{"formula": "single Mn adatom on a MoTe₂ monolayer", "xc": "r2SCAN+rVV10", "minimum adatom–Te distance in the ground-state adsorption geometry [Å]": 2.77, "adsorption height at the most stable site, measured from the clean surface's topmost atom [Å]": 1.79, "q_Bader at the most stable adsorption site [e]": 0.61, "magnitude of the Hirshfeld atomic spin population N↑ − N↓ of the adatom at the minimum-energy site [Bohr magnetons]": 5.28}